InGa5As2N8 (space group P-42m) by DFT-PBE -> electronic DOS in a window of about ±0.4 eV centered on the Fermi energy 0.150 states/eV per atom
Zr2CN (space group P3m1) by DFT-PBE -> electronic DOS in a window of about ±0.4 eV centered on the Fermi energy 0.251 states/eV per atom, configurational energy (P-3m1 ordering taken as zero) -16.27 meV/atom
AgAlTe2O8 (space group P2/c), lattice fixed to that of AgAlW2O8 by r2SCAN+rVV10 -> electronic DOS in a window of about ±0.4 eV centered on the Fermi energy 0.239 states/eV per atom
Co3PtNi4Si4 (space group Pm), shear strain of +1.2% between the [010] and [100] directions by DFT-PBE (remark: doubtful) -> electronic DOS in a window of about ±0.4 eV centered on the Fermi energy 0.623 states/eV per atom
CdAl11 (space group Amm2) by PBE+D3 -> electronic DOS in a window of about ±0.4 eV centered on the Fermi energy 0.383 states/eV per atom
In6NP3Sb2 (space group P3m1) by DFT-PBE -> electronic DOS in a window of about ±0.4 eV centered on the Fermi energy 0.097 states/eV per atom
ZrTa3Nb4N8 (space group P3m1), +0.75% (0001) biaxial strain by DFT-PBE -> electronic DOS in a window of about ±0.4 eV centered on the Fermi energy 0.247 states/eV per atom, E_strained − E_unstrained 2.508 meV/atom, average in-plane stress (σ_xx + σ_yy)/2 (tensile > 0) 5.121 GPa
Au5CuSn6 (space group P-3m1), -1.6% biaxial strain in the (0001) plane by PBE+D3 -> electronic DOS in a window of about ±0.4 eV centered on the Fermi energy 0.335 states/eV per atom